[DD-PBE0 on HSE06 geometries] monoclinic zirconium oxide [P2_1/c], complex of a F substitutional on O and a Cl substitutional on O, charge -1, spin 1/2, on the O site with 3 Zr at a mean 2.09 Å and the O site with 3 Zr at a mean 2.09 Å, about C1 symmetry, nucleus: Zr with 7 O at 2.06 to 2.29 Å, 3.26 Å from the atom with the most spin (remark: hardly checked against measurements for such a metal; this charge is never the stable one; the orbital term is left out, and may be large; the isotropic part lacks core polarization): axial hyperfine parameter b of ⁹¹Zr (defined by A∥ = a + 2b) = -2.32 MHz
[DD-PBE0 on HSE06 geometries] hafnium zirconate [Pc], complex of a C substitutional on O and an Al substitutional on Hf, polar orthorhombic phase, Hf and Zr in alternate (001) planes, charge 0, spin 1/2, on the O site with 2 Hf and 1 Zr at a mean 2.11 Å, about C1 symmetry, nucleus: Zr with 7 O at 2.03 to 2.78 Å and 1 C at 2.31 Å, 2.31 Å from the atom with the most spin (remark: the isotropic part lacks core polarization): axial hyperfine parameter b of ⁹¹Zr (defined by A∥ = a + 2b) = -0.72 MHz